Calculated properties

B3LYP-D4/C-PCM gives the aqueous cleavage of the Y-O bond of YCl2(H2O)-OY(OH)2(H2O) (a cluster model of Y2O3) by OH⁻ (3 further explicit waters, etchant at 1 mol/L, hydrolysis) (remark: this method missed its lab check; the metal has fewer neighbors than in many solids, so may react far more easily than its film; the metal may hold too few waters; ωB97M-V's barriers on metals are below measured ones; forms with a further bridge, which can be much lower, were left out) a free-energy increase ΔG at 25 °C between the two states identified by ωB97M-V as setting the barrier of 51.6 kJ/mol. B3LYP-D4/C-PCM predicts that the wet-etch step in which aqueous OH⁻ breaks the Al-Sb bond of the AlSb cluster model AlCl2(H2O)-SbH2 (with 3 extra water molecules treated explicitly, 1 mol L⁻¹ etchant, via hydrolysis) (remark: this method missed its lab check; the metal has fewer neighbors than in many solids, so may react far more easily than its film; the metal may hold too few waters; ωB97M-V's barriers on metals are below measured ones) has a free-energy increase ΔG at 25 °C between the two states identified by ωB97M-V as setting the barrier of 34.5 kJ/mol. B3LYP-D4/C-PCM gives Si–O bond cleavage in SiH2(OSiH3)–OSiH3 (hydrogen silsesquioxane cluster model) by F⁻ in aqueous solution (associative pathway, 3 additional explicit waters, etchant concentration 1 mol/L) (remark: this method missed its lab check; rough, as its top isn't a saddle) a free-energy increase ΔG at 25 °C between the two states identified by ωB97M-V as setting the barrier of 78.5 kJ/mol. B3LYP-D4/C-PCM predicts that the SiH2(OH)–AsH2 cluster model of As-doped silicon with its Si–As bond cleaved by NH2O⁻ in aqueous solution (associative pathway, 3 additional explicit waters, etchant concentration 1 mol/L) (remark: this method missed its lab check) has a free-energy increase ΔG at 25 °C between the two states identified by ωB97M-V as setting the barrier of 46.8 kJ/mol. B3LYP-D4/C-PCM gives aqueous acid attack by H3O⁺ on cluster-modeled ZnS (Zn(OH)(H2O)2-SH) with hydrolytic Zn-S bond rupture (with 3 extra water molecules treated explicitly, 1 mol L⁻¹ etchant, via hydrolysis) (remark: this method missed its lab check; the metal has fewer neighbors than in many solids, so may react far more easily than its film; the metal may hold too few waters; ωB97M-V's barriers on metals are below measured ones) a free-energy increase ΔG at 25 °C between the two states identified by ωB97M-V as setting the barrier of 71.6 kJ/mol. B3LYP-D4/C-PCM predicts that F⁻ attack on a Si(OH)F2-GeH3 cluster representing SiGe with Si–Ge bond rupture in aqueous medium (associative pathway, 3 additional explicit waters, etchant concentration 1 mol/L) (remark: this method missed its lab check; ωB97M-V's barriers for Ge and SiGe are far above those from measured etch rates) has a free-energy increase ΔG at 25 °C between the two states identified by ωB97M-V as setting the barrier of 60.7 kJ/mol. B3LYP-D4/C-PCM predicts that the aqueous cleavage of the Si-Si bond of SiH2(NH2)-SiH3 (a cluster model of silicon-rich nitride) by HF (3 further explicit waters, etchant at 1 mol/L, associative path) (remark: this method missed its lab check; probably overstates the barrier, as another protonated group would leave first) has a free-energy increase ΔG at 25 °C between the two states identified by ωB97M-V as setting the barrier of 103.4 kJ/mol. B3LYP-D4/C-PCM predicts that H3O⁺-assisted acid hydrolysis of the Ge-Ge σ bond in GeH2(OH)-GeH3 in water (cluster model of germanium) (3 additional explicit water molecules, 1 M etchant, direct pathway without adduct formation) (remark: this method missed its lab check; probably too high, as the hydronium must stay beside the bond; ωB97M-V's barriers for Ge and SiGe are far above those from measured etch rates) has a free-energy increase ΔG at 25 °C between the two states identified by ωB97M-V as setting the barrier of 184.4 kJ/mol. B3LYP-D4/C-PCM gives the wet-etch step in which aqueous OH⁻ breaks the Si-Ge bond of the SiGe cluster model SiH(GeH3)(SiH3)-GeH3 (associative pathway, 3 additional explicit waters, etchant concentration 1 mol/L) (remark: this method missed its lab check; ωB97M-V's barriers for Ge and SiGe are far above those from measured etch rates) a free-energy increase ΔG at 25 °C between the two states identified by ωB97M-V as setting the barrier of 63.8 kJ/mol. B3LYP-D4/C-PCM gives aqueous acid attack by H3O⁺ on cluster-modeled SiO2 (Si(OSiH3)2F-OSiH3) with hydrolytic Si-O bond rupture (associative pathway, 3 additional explicit waters, etchant concentration 1 mol/L) (remark: this method missed its lab check; probably too high, as the hydronium must stay beside the bond) a free-energy increase ΔG at 25 °C between the two states identified by ωB97M-V as setting the barrier of 100.0 kJ/mol. B3LYP-D4/C-PCM predicts that the aqueous cleavage of the Ge-O bond of Ge(GeH3)2(OH)-OGeH3 (a cluster model of germanium's native oxide) by HF2⁻ (3 further explicit waters, etchant at 1 mol/L, associative path) (remark: this method missed its lab check) has a free-energy increase ΔG at 25 °C between the two states identified by ωB97M-V as setting the barrier of 42.7 kJ/mol. B3LYP-D4/C-PCM predicts that the aqueous cleavage of the Sn-O bond of Sn(OH)3-OIn(OH)2(H2O) (a cluster model of an oxide of In, Ga, Zn or Sn, such as IGZO or ITO) by HF2⁻ (3 further explicit waters, etchant at 1 mol/L, a path on which the metal first binds the new group) (remark: this method missed its lab check; the metal has fewer neighbors than in many solids, so may react far more easily than its film; the metal may hold too few waters; ωB97M-V's barriers on metals are below measured ones; forms with a further bridge, which can be much lower, were left out) has a free-energy increase ΔG at 25 °C between the two states identified by ωB97M-V as setting the barrier of 64.0 kJ/mol. B3LYP-D4/C-PCM predicts that the aqueous cleavage of the Si-As bond of SiH2(OH)-AsH2 (a cluster model of arsenic-doped silicon) by water (helped by H3PO4) (3 additional explicit water molecules, 1 M etchant, direct pathway without adduct formation) (remark: this method missed its lab check) has a free-energy increase ΔG at 25 °C between the two states identified by ωB97M-V as setting the barrier of 61.2 kJ/mol. B3LYP-D4/C-PCM gives the aqueous cleavage of the Ge-H bond of GeH(SiH3)2-H (a cluster model of SiGe) by NH2O⁻ (3 further explicit waters, etchant at 1 mol/L, direct path with no adduct) (remark: this method missed its lab check; ωB97M-V's barriers for Ge and SiGe are far above those from measured etch rates) a free-energy increase ΔG at 25 °C between the two states identified by ωB97M-V as setting the barrier of 129.0 kJ/mol.